When TiAu2 (space group I4/mmm) (+0.75% biaxial strain in the (110) plane) is calculated with DFT (PBEsol), the strain normal to the (110) plane is -0.453 %.
We ran DFT (r2SCAN) on orthorhombic BaNiSn<sub>2</sub> (space group Cmcm) and found that its volume is 26.2 Å³ per atom.
When hexagonal ZrNi<sub>2</sub>In<sub>3</sub> (space group P6/mmm) is calculated with DFT-LDA, the theoretical band gap is 0.00 eV.
When triclinic K<sub>4</sub>AuI<sub>2</sub>Cl (space group P-1) is calculated with DFT (r2SCAN) (remark: doubtful), the hole mass (harmonic mean over directions) is 2.100 m_e.